Calculated properties

We ran a mean-field microkinetic model on RPBE//rev-vdW-DF2 (worse than guessing on published processes) on TiBr4/Si2Cl6/H2 thermal ALD of TiSi2 on Si/Ti-terminated C54-TiSi2(131) (a < b < c axes) (doses: 10 Pa for 2 s then 100 Pa for 10 s then 100 Pa for 10 s, with 5 s purges) (remark: this model missed its lab check; depends on steps whose barriers are unknown; etching; that may be false, as this functional puts deposition too far uphill; the amount may depend on the film's assumed reach; etching may be this functional's error) and found that its net Si growth per cycle (400 °C) is -8.7 atoms/nm² and its net Ti growth per cycle (400 °C) is -4.3 atoms/nm².